DFT results

When sodium on the aluminum sublattice at a threading edge dislocation with b = 1/3⟨11-20⟩ in AlN (space group P6_3mc, hexagonal) (Burgers vector 1/3⟨11-20⟩, line along [0001], glide plane (1-100), core structure: 4 ring, one defect per 10.0 Å of line) is calculated with r²SCAN, the nearest-neighbor distance of Na at the dislocation core, charge state -2 is 2.35 angstrom, the Löwdin atomic charge of Na at the dislocation core (defect charge state -2) is 0.82 e, the separation between the most favourable binding site and the centre of the dislocation core in charge state -2 is 0.5 angstrom and the excess Voronoi volume, in the undecorated dislocation core, of the lowest-energy site for defect charge -2 is 8.5 %.

When Na_i at the Te core of the interstitial Frank partial dislocation in CdTe (space group F-43m, cubic) (Burgers vector b = 1/3⟨111⟩, dislocation line ∥ ⟨110⟩, stacking fault plane (111), most stable core found, defect spacing along the line 18.5 Å) is calculated with r²SCAN, the nearest-neighbor distance of Na at the dislocation core, charge state +1 is 3.11 angstrom, the Löwdin atomic charge of Na at the dislocation core (defect charge state +1) is 0.64 e, the separation between the most favourable binding site and the centre of the dislocation core in charge state +1 is 0.3 angstrom and the excess Voronoi volume, in the undecorated dislocation core, of the lowest-energy site for defect charge +1 is 6.9 %.